GST-124 (GeSb2Te4) in R-3m; DFT-PBE (remark: doubtful); mean density of states in a window of roughly ±0.2 eV centred on EF 0.323 states/eV per atom
Co2ZrSi2 in I4/mmm, (100) facet, 5.6 Å film; PW91; mean density of states in a window of roughly ±0.2 eV centred on EF 1.021 states/eV per atom
TaMo2 in Fmmm, (100) facet, 6.3 Å film; r2SCAN+SOC; mean density of states in a window of roughly ±0.2 eV centred on EF 1.184 states/eV per atom
scandium monosulphide (ScS), (110) thin film, about 11 Å thick, with La for the outermost Sc; DFT-PBE; mean density of states in a window of roughly ±0.2 eV centred on EF 0.573 states/eV per atom
YCu, (110) thin film, about 7 Å thick; DFT-PBEsol; mean density of states in a window of roughly ±0.2 eV centred on EF 0.882 states/eV per atom
EuRh2As2 in I4/mmm; DFT (LDA); mean density of states in a window of roughly ±0.2 eV centred on EF 0.903 states/eV per atom; spin polarisation of the electronic states near the Fermi level 19.93 %; largest atomic spin magnetic moment 6.641 μ_B
Au3CuSn4 in C2/m, (100) surface, 5.4 Å film; DFT-PBEsol; mean density of states in a window of roughly ±0.2 eV centred on EF 0.482 states/eV per atom
hcp elemental ruthenium, (0001) facet, 6.4 Å film; AM05 (remark: doubtful: the result may have an error that comes from the set-up or the analysis); mean density of states in a window of roughly ±0.2 eV centred on EF 1.331 states/eV per atom
ordered Ta0.25Nb0.75N in P-6m2, (11-20) facet, 7.4 Å film; DFT-PBE; mean density of states in a window of roughly ±0.2 eV centred on EF 0.492 states/eV per atom
CoNiSi2 in Pmn21, (100) surface, 9.4 Å film; DFT (LDA); mean density of states in a window of roughly ±0.2 eV centred on EF 0.425 states/eV per atom
double hexagonal close-packed lanthanum metal, (0001) facet, 15.2 Å film; AM05; mean density of states in a window of roughly ±0.2 eV centred on EF 1.370 states/eV per atom
NiCuAl2 in P4/mmm, (110) facet, 4.1 Å film; DFT-PBEsol; mean density of states in a window of roughly ±0.2 eV centred on EF 0.360 states/eV per atom
B2 TiFe, (110) facet, 6.2 Å film; DFT-r2SCAN (remark: doubtful); mean density of states in a window of roughly ±0.2 eV centred on EF 0.938 states/eV per atom
Ni2SiGe in Pmc21, (010) surface, 11.5 Å film; DFT-PBE; mean density of states in a window of roughly ±0.2 eV centred on EF 0.503 states/eV per atom
Hf4CN2 in I4/mmm, (100) facet, 11.2 Å film; WC; mean density of states in a window of roughly ±0.2 eV centred on EF 0.471 states/eV per atom
LaPd2Ge2 in I4/mmm, (100) facet, 8.7 Å film; DFT-PBE; mean density of states in a window of roughly ±0.2 eV centred on EF 0.630 states/eV per atom